BaLu2NiO5 (space group P4/mbm) | DFT-r2SCAN | volumetric mass density: 9.16 g cm⁻³ | E_hull (compound itself excluded from the hull): 29 meV atom⁻¹ | cohesive energy Ec: 6.32 eV/atom
Cl4Hf (space group P2/c) | r2SCAN+rVV10 | volumetric mass density: 3.97 g cm⁻³ | E_hull (compound itself excluded from the hull): -508 meV atom⁻¹ | cohesive energy Ec: 4.56 eV/atom [expt.: density 3.9 g/cm³, cohesive energy 4.33 eV per atom (heats of formation)]
orthorhombic ITl | r2SCAN+rVV10 | volumetric mass density: 7.20 g cm⁻³ | E_hull (compound itself excluded from the hull): -172 meV atom⁻¹ | cohesive energy Ec: 2.63 eV/atom [expt.: density 7.07 g/cm³ (α, rhombic, 293 K), cohesive energy 425 kJ/mol (heats of formation)]
AlMn (space group P4/nmm) | DFT-PBE | volumetric mass density: 5.40 g cm⁻³ | E_hull (compound itself excluded from the hull): 65 meV atom⁻¹ | cohesive energy Ec: 3.85 eV/atom | DOS(EF): 0.37 per eV per atom [expt.: AlMn (τ (L1_0), P4/mmm): density 5.2 g/cm³]
CsAgCu2S2 (space group C2/m) | r2SCAN+rVV10 | volumetric mass density: 4.38 g cm⁻³ | E_hull (compound itself excluded from the hull): 42 meV atom⁻¹ | cohesive energy Ec: 3.62 eV/atom
AsSe2Ta2 (space group R3m) | r2SCAN+rVV10 | volumetric mass density: 9.89 g cm⁻³ | cohesive energy Ec: 5.86 eV/atom | DOS(EF): 0.38 per eV per atom
Ca2GaPt3 (space group R-3m) | DFT-r2SCAN | volumetric mass density: 11.00 g cm⁻³ | E_hull (compound itself excluded from the hull): -19 meV atom⁻¹ | cohesive energy Ec: 5.06 eV/atom | DOS(EF): 0.38 per eV per atom
Cd3Zr (space group Pm-3m) | DFT-PBE | volumetric mass density: 8.23 g cm⁻³ | E_hull (compound itself excluded from the hull): -45 meV atom⁻¹ | cohesive energy Ec: 2.22 eV/atom | DOS(EF): 0.83 per eV per atom
D022 NbNi3 | DFT-r2SCAN | volumetric mass density: 9.26 g cm⁻³ | E_hull (compound itself excluded from the hull): 7 meV atom⁻¹ | cohesive energy Ec: 5.37 eV/atom | DOS(EF): 0.38 per eV per atom
LaSe2Tl (space group R-3m) | r2SCAN+rVV10 | volumetric mass density: 6.55 g cm⁻³ | E_hull (compound itself excluded from the hull): -7 meV atom⁻¹ | cohesive energy Ec: 4.63 eV/atom
GdCu5 (space group P6/mmm) | DFT-r2SCAN | volumetric mass density: 8.95 g cm⁻³ | cohesive energy Ec: 4.08 eV/atom | DOS(EF): 0.57 per eV per atom
La2Mg3Ag (space group P4332) | DFT-r2SCAN | volumetric mass density: 4.81 g cm⁻³ | E_hull (compound itself excluded from the hull): 25 meV atom⁻¹ | cohesive energy Ec: 2.83 eV/atom | DOS(EF): 0.64 per eV per atom
PPrS (space group Pnma) | DFT-r2SCAN | volumetric mass density: 4.99 g cm⁻³ | E_hull (compound itself excluded from the hull): -59 meV atom⁻¹
Cu2HfTe3 (space group C2/m) | r2SCAN+rVV10 | volumetric mass density: 7.78 g cm⁻³ | E_hull (compound itself excluded from the hull): -24 meV atom⁻¹ | cohesive energy Ec: 4.29 eV/atom
Ga4Hg3In2S12 (space group I-4) | r2SCAN+rVV10 | volumetric mass density: 5.01 g cm⁻³ | E_hull (compound itself excluded from the hull): 22 meV atom⁻¹ | cohesive energy Ec: 3.34 eV/atom
NdTaO4 (space group C2/c) | DFT-r2SCAN | volumetric mass density: 8.11 g cm⁻³ | E_hull (compound itself excluded from the hull): -61 meV atom⁻¹